Task: estimate the PBEsol result for TlInO2 (R-3m).
Answer: formation enthalpy -1.22 eV per atom

Task: estimate the HISS result for ZrV2S4Se2 (P-3m1) (-2.25% biaxial strain in the (0001) plane, other dimensions held).
Answer: largest local magnetic moment (spin contribution) 1.721 μB

Task: estimate the SevenNet-0 (machine-learned potential) result for CaPb2F6 (Immm).
Answer: volume per atom 16.5 Å3/atom

Q: What does r²SCAN+D3(BJ) give for antimony tribromide (P-1) (pressurized to 3 GPa)?
A: The lowest zone-centre optic mode frequency (negative when imaginary) is -25.73 cm⁻¹.

Task: estimate the HSE06 result for Zn4SSeTe2 (P-42m).
Answer: theoretical lowest direct band-gap energy E_dir 1.935 eV

Task: estimate the r2SCAN result for CsSnH (Ama2) (applied [010]–[100] shear of +0.75%).
Answer: energy relative to the unstrained structure 0.009 meV atom⁻¹ and shearing stress 0.012 GPa

Q: What does PBEsol give for LaCuGa2 (R-3m)?
A: The formation enthalpy is -0.50 eV per atom.

Q: What does r²SCAN+D3(BJ)-ATM give for Ba2Y2O5 (C2/m) (under uniaxial strain of -4.5% in the [100] direction)?
A: The average high-frequency dielectric constant is 3.952 and the long-wavelength refractive index n_∞ averaged over polarisation directions is 1.988.

Task: estimate the Stillinger-Weber (force field) result for CdZn2Se3 (P3m1) (at 3 GPa).
Answer: lowest zone-centre optic mode frequency (negative when imaginary) 63.86 cm⁻¹

Q: What does PET-OMat-S (machine-learned potential) give for YCu4Ag (F-43m)?
A: The formation enthalpy is -0.22 eV per atom.

Task: estimate the LDA result for strontium hafnate (R-3) ((0001) biaxial strain, ε = -1%).
Answer: theoretical E_g 4.61 eV
Measurements on unstrained SrHfO3 (cubic perovskite, Pm-3m) find a band gap of 6.1 eV.

Task: estimate the HSE06 result for WPd3 (I4/mmm) (under uniaxial strain of +2% in the [110] direction).
Answer: volume per atom 14.7 Å3/atom